DFT results

Compound  Space group  Theory  Result
RbAgMnCl6  C2  r²SCAN+U+rVV10  electron effective mass 16.00 electron masses
barium silver zirconium fluoride (BaAgZrF₇)  No. 62  HSE06 hybrid DFT  calculated least direct gap 5.60 eV; calculated band gap with spin-orbit coupling 5.47 eV; calculated least direct gap with spin-orbit coupling 5.47 eV